Calculated properties

Q: What does DFT (r2SCAN) give for Br at a vacancy trap on the Si sublattice of titanium disilicide (Cmcm, no. 63) (the lowest of the inequivalent Si sites, Br next to 4 Ti and 8 Si)?
A: The shortest Br-Ti distance is 2.67 Å, the shortest Br-Si distance is 2.70 Å and the distance of Br from the nearest ideal Si site (a vacated one) is 0.02 Å.